HSE06 gives Sc3GaAl2P6 in C222 an average distance from Sc to its 4 nearest neighbors of 2.660 Å.
r²SCAN predicts that GaSc3Y4C4O4 in Pm has an average distance from Sc to its 4 nearest neighbors of 2.202 Å and an average distance from Ga to its 4 nearest neighbors of 2.119 Å.
r²SCAN predicts that GaScY2C2O2 in P2/m has an average distance from Sc to its 4 nearest neighbors of 2.181 Å and an average distance from Ga to its 4 nearest neighbors of 2.122 Å.
PBEsol predicts that Sc2Y4O9 in P2_1/c has an average distance from Sc to its 4 nearest neighbors of 1.963 Å.
r2SCAN+D3(BJ) predicts that Sc5Bi3O4S8 in Imm2 has an average distance from Sc to its 4 nearest neighbors of 2.391 Å.